First-principles data

Q: What does r2SCAN+rVV10 give for Y2BeO4 in Pnma?
A: The electron DOS mass is 0.54 m0, the hole DOS mass is 3.15 m0, the minimum energy separation to the next conduction band for states near the CBM is 0.39 eV, the lightest principal electron mass is 0.40 m0, the electron effective mass in the heaviest direction is 0.67 m0 and the abs(E_c↑ − E_c↓) is 0.00 eV.

Task: estimate the HSE result for quartz-type BPO4 in P3121.
Answer: computed E_gap 9.35 eV

Task: estimate the r²SCAN result for a (110)-oriented tetragonal Cu2AlBSe4 surface in I-4, tetragonal (remark: perhaps lowered by a distortion).
Answer: γ_surf 0.76 J/m²

Task: estimate the Boltzmann equation in the hybrid HSE06 result for monoclinic K3Tb(PO4)2 in P2_1/m, monoclinic.
Answer: coherence fraction κ_C/κ_L at 300 K (HSE06, BTE) 30.96 %, κ_ph anisotropy ratio (max/min, 300 K, HSE06-BTE) 1.60, lattice contribution to the thermal conductivity at 300 K, minimized over direction (Boltzmann equation, HSE06 hybrid functional) 0.82 W/(m K), HSE06-BTE average phonon linewidth normalized by frequency at 300 K 4.41 % and κ_l,avg (HSE06, T = 300 K) 1.09 W/(m K)